Calculated properties

We ran r2SCAN and HSE06 on alpha-V$_{2}$Cu$_{3}$O$_{8}$ and found that its largest ω$_{LO}$ among the polar modes is 986 cm⁻¹.
When NbSbO$_{5}$ (space group C2/c, monoclinic) is calculated with r²SCAN, the largest ω$_{LO}$ among the polar modes is 981 cm⁻¹.
When CaCuScTe2Se (space group Cmcm) is calculated with r²SCAN, the largest ω$_{LO}$ among the polar modes is 254 cm⁻¹.
We ran r2SCAN+U and HSE06 on ludwigite-type Ni$_{2}$AlO$_{5}$B and found that its largest ω$_{LO}$ among the polar modes is 1402 cm⁻¹.
We ran r2SCAN+U and HSE06 on V$_{3}$NiO$_{8}$ (space group C2, monoclinic) and found that its largest ω$_{LO}$ among the polar modes is 1014 cm⁻¹.
When AuCsF$_{6}$ (space group R$\bar{3}$, rhombohedral) is calculated with r²SCAN, the largest ω$_{LO}$ among the polar modes is 654 cm⁻¹.
We ran r²SCAN on CsTa(PO4)2 (space group #12) and found that its largest ω$_{LO}$ among the polar modes is 1290 cm⁻¹.
We ran PBEsol+U on IrMgEu$_{2}$O$_{6}$ (space group P2$_{1}$/c, monoclinic) and found that its largest ω$_{LO}$ among the polar modes is 654 cm⁻¹.